rev-vdW-DF2 run on solid Ti(C10H18N2P)3 (C10H18N2P has SMILES CC(C)(C)c1n[n-]c(C(C)(C)C)p1), molecular solid with P1̄ symmetry, 2-formula-unit primitive cell, idealized ordered version of a disordered crystal finished: density ρ = 1.154 g/cm³
r2SCAN on HSE06 geometries run on monoclinic ZrO2 (space group P21/c), C on O's site next to N on O's site, charge +2, spin 1/2, on the O site with 3 Zr at a mean 2.09 Å and the O site with 3 Zr at a mean 2.09 Å, about C1 symmetry, nucleus: Zr with 6 O at 2.04 to 2.29 Å and 1 C at 2.41 Å, 2.41 Å from the atom with the most spin (remark: not checked against measurements) finished: quadrupole interaction constant eQV_zz/h for zirconium-91 = -32.4 MHz